Calculated properties

InGa4As2P3 [P1] by GFN1-xTB (tight binding) → longitudinal sound speed in the polycrystalline material 4.969 km s⁻¹, polycrystalline transverse sound velocity 2.723 km s⁻¹, θD from the mean sound velocity 316.2 K